DFT results

HSE06 hybrid DFT run on Al6Cu3Mn(11-20) surface (P3m1, No. 156), d_slab = 6.1 Å finished: largest spin moment on one atom = 4.125 μB